PtSnGe (space group F-43m) | r2SCAN | nearest neighbours (Pt–Ge): 2.71 Å | nearest neighbours (Pt–Sn): 2.71 Å
rhombohedral Y3Ag3ZrTe8 (space group R-3m) | r2SCAN+rVV10 | elastic constant (C11): 83.4 GPa | elastic constant (C12): 30.0 GPa | elastic constant (C13): 34.1 GPa | elastic constant (C33): 64.8 GPa | elastic constant (C44): 9.6 GPa | elastic constant (C14): -3.3 GPa
Ir4GeSi3 (space group Pm) | r2SCAN | field gradient Vzz (Ge): -8.29 ×10²¹ V/m² | field gradient's asymmetry (Ge): 0.10 | quadrupole coupling size (Ge): 39.3 MHz | highest NQR line (Ge): 6.55 MHz
monoclinic KMnAlO4 (space group P2/m) | r2SCAN+U | volume: 12.6 Å³/atom